Simulation summary

Formula, Theory, Remark, "Eth (thermochemical, 0 K) [eV]"
dissociative electron attachment to gas-phase SnCl₃(NiPr₂) producing SnCl₃⁻ and NiPr₂, PBE0-D3(BJ)//ωB97X-D3(BJ), not checked against measurements, -1.61